Computed values

When Ga randomly substituted for Ir in Ir (Fm-3m, no. 225) (2.9 per 100 lattice sites) is calculated with DFT (PBEsol), the root-mean-square displacement of atoms from their ideal lattice positions is 0.01 Å and the peak principal strain w.r.t. the perfect crystal of equal volume, any cell, error up to 2 percentage points is 0.1 %. When Ir randomly substituted for Ta in Ta (Im-3m, no. 229) (12.0 per 100 lattice sites) is calculated with DFT (PBEsol), the root-mean-square displacement of atoms from their ideal lattice positions is 0.05 Å and the peak principal strain w.r.t. the perfect crystal of equal volume, any cell, error up to 2 percentage points is 0.2 %.